Simulation summary

compound & space group & system & functional & remark & result \\
\hline
MgHfRuAu & F-43m, cubic & lattice fixed to that of MgHfRuRh & HSE06 & - & DOS within ~0.2 eV of EF 0.443 states/eV per atom; average electron speed at the Fermi level 6.609 10⁵ m/s \\
NaFeI4 & I-4, tetragonal & - & HSE06 & not the ground state; doubtful: it includes the strain energy of another functional's geometry & heat of formation -0.8 eV/atom \\
SrNi2Si2 & I4/mmm & -1.2% biaxial strain in the (001) plane & GGA-PBEsol & - & DOS within ~0.2 eV of EF 0.604 states/eV per atom; energy difference ΔE with respect to the unstrained lattice 2.448 meV per atom; mean in-plane stress σ∥ (positive = tensile) -2.193 GPa \\
AgPd & P3m1, trigonal & - & r²SCAN+SOC & - & DOS within ~0.2 eV of EF 0.668 states/eV per atom; average electron speed at the Fermi level 4.633 10⁵ m/s \\
Sr4SnS5 & R-3m & - & r²SCAN & - & cell volume per atom 27 Å^3/atom \\
WZrSiGe & Pmm2, orthorhombic & - & vdW-DF-cx & - & DOS within ~0.2 eV of EF 0.435 states/eV per atom \\
RbNaLiAs & R3m, rhombohedral & - & PET-OMat-S (machine-learned potential) & - & bulk modulus 14 GPa \\
Pb3GeS4 & Amm2, orthorhombic & lattice fixed to that of Pb3SnS4 & r²SCAN0+SOC & - & theoretical minimum vertical band gap 2.066 eV \\
Heusler ZrPd2Al & Fm-3m & +2% biaxial strain in the (001) plane & EAM (force field) & - & cell volume per atom 18 Å^3/atom \\
V2Ru3Zn & P4/mmm & -2.4% uniaxial strain along [001] & r²SCAN & - & lattice constant a 3.012 Å; length of lattice vector c 8.747 Å; density 9.845 g/cm^3; average nearest-neighbor distance ⟨dNN⟩ 2.540 Å; shortest center-to-vertex distance in the Zn coordination polyhedron 2.624 Å; maximum distance from Zn to its first-shell neighbors 3.012 Å \\
HgCd3S2Se2 & Pmm2 & - & GGA-PBEsol & doubtful: the gap is so narrow that the bands may be inverted & electron effective mass m* 0.04 m₀ \\
RbHS (rubidium hydrosulfide) & P21/m, monoclinic & (010) in-plane biaxial strain of +1.5% & LDA & - & energy difference ΔE with respect to the unstrained lattice 0.776 meV per atom; mean in-plane stress σ∥ (positive = tensile) 0.344 GPa \\